DFT results

| Compound | Space group | Case | Theory | Result |
|---|---|---|---|---|
| Nb2In5 | - | (100) film, about 10 Å thick, with Al for the outermost In | DFT-PBEsol | electron work function 4.17 eV |
| yttrium zirconate | #12 | (010) facet, 14.1 Å film | DFT-PBEsol | electron affinity 1.99 eV |
| NbPt2 | #71 | Cr incorporated on the Nb sublattice, 1 in 9 | DFT (r2SCAN) | substitution energy E_sub 1.41 eV |
| Ba3Sc2ZrO9 | P-3m1 | Mg substituting for Sc, 16.7% Mg | DFT (r2SCAN) | lattice constant a 5.910 Å; length of lattice vector c 7.257 Å; average bond length at the dopant site (6 nearest neighbors) 2.090 Å; change in cell volume per atom -0.482 % |
| aluminum selenide | #44 | (110) facet, 7.3 Å film | DFT-PBEsol | specific surface energy 0.47 J m-2 |
| ordered Hf0.4Zr0.6S1.4Se0.6 | - | Ti incorporated on the Hf sublattice (next to 2 S and 4 Se) in a sheet, 1 in 4 | vdW-DF-C09 | electron affinity 5.41 eV |
| stannite CZTS | - | Y incorporated on the Sn sublattice, 1 in 4 | DFT (r2SCAN) | calculated largest Eg near the Fermi energy 0.530 eV; calculated E_LUMO − E_HOMO 0.000 eV |
| Y2MnSnO6 | #146 | Pb incorporated on the Y sublattice (site 2 of 2), 1 in 8 | DFT (r2SCAN) | total spin moment ms of the cell 19 Bohr magnetons; maximum atom-resolved spin moment 4.099 Bohr magnetons |